DFT results

SevenNet-0 (machine-learned potential) predicts that Cu3Au-type NiPt$_3$ (remark: not the ground state) has a ΔE$_{mix}$ vs. Fm$\bar{3}$m Ni and Fm$\bar{3}$m Pt of -61.17 meV/atom.